Simulation summary

N-type conduction in AlLiK2P2 [Ibam] was studied in r²SCAN+SOC, where its peak thermoelectric power factor per relaxation time at room temperature equals 14 ×10¹⁰ W/(m K² s), its peak thermoelectric power factor per relaxation time at 600 K equals 35 ×10¹⁰ W/(m K² s) and its peak thermoelectric power factor per relaxation time at 900 K equals 53 ×10¹⁰ W/(m K² s).
SrCaZnAs2 [Cmc21] was studied in r2SCAN meta-GGA, where its dE_g/dT due to thermal expansion at room temperature equals 0.07 meV/K, its ΔE_g from zero-point lattice expansion equals 8 meV and its implicit (lattice dilation) shift of E_g at room temperature from its static-lattice value equals 26 meV.
superfluorous phase B (Mg10Si3O14F4) was studied in r2SCAN meta-GGA, where its relative change in cell parameter a (%) for a relative volume change of 1% equals 0.35, its percentage b-axis strain at 1% volumetric strain equals 0.33 and its relative change in cell parameter c (%) for a relative volume change of 1% equals 0.32.
Cr5RbS8 [C2/m] was studied in r2SCAN meta-GGA, where its c_V(298 K) equals 0.514 J/g·K.
zinc silicate [I-42m] was studied in r2SCAN meta-GGA, where its second-order elastic constant C11 equals 146 GPa, its second-order elastic constant C12 equals 92.9 GPa, its second-order elastic constant C13 equals 102 GPa, its second-order elastic constant C33 equals 135 GPa, its second-order elastic constant C44 equals 56.0 GPa and its second-order elastic constant C66 equals 47.4 GPa.
Within r2SCAN meta-GGA, RuVAs [F-43m] (remark: signs depend on the cell's orientation) is found to have a second-order non-linear optical coefficient d14 of 23.4 pm/V.
ScCuBaTeSe2 [Cmcm] was studied in HSE06+SOC, where its intrinsic Seebeck coefficient at 600 K with DOS scattering equals 356 μV/K and its intrinsic Seebeck coefficient at 900 K with DOS scattering equals 203 μV/K.
P-type conduction in BiSnSr2P [P21/m] was studied in r²SCAN+SOC (remark: The undoped crystal's own electrons and holes change the coefficient by 10 μV/K or more up to 10¹⁹ per cm³ at 600 K and up to 10²⁰ at 900 K, and the second set's often at heavier doping and lower temperature too. Those values, of which some even have their sign reversed, hang on the gap, and on giving electrons and holes the same relaxation time. r2SCAN usually makes a gap too narrow. HSE06 gives these bands a gap of 0.40 eV), where its Seebeck coefficient S at room temperature and doping concentration 1e+18 cm⁻³ equals 437 μV/K, its Seebeck coefficient S at room temperature and doping concentration 1e+19 cm⁻³ equals 251 μV/K, its Seebeck coefficient S at room temperature and doping concentration 1e+20 cm⁻³ equals 119 μV/K and its Seebeck coefficient S at room temperature and doping concentration 1e+21 cm⁻³ equals 33 μV/K.